r2SCAN run on ZnInGaO4 (R3m), B on In's site, ordered model, neutral, B relaxed off the site, like an interstitial beside a vacancy finished: displacement of B from the lattice site = 1.01 Å